DFT results

BaLu2Se4 (Pnma) was studied in r2SCAN+rVV10, where its B0 equals 60 GPa.

Within r²SCAN, MnPt3Zn2 (P4/mmm) is found to have a B0 of 191 GPa.

Within r²SCAN, Sr3YMg4 (P4/mmm) is found to have a B0 of 25 GPa.

Sr6Pt2Au (P-31m) was studied in r²SCAN, where its B0 equals 28 GPa.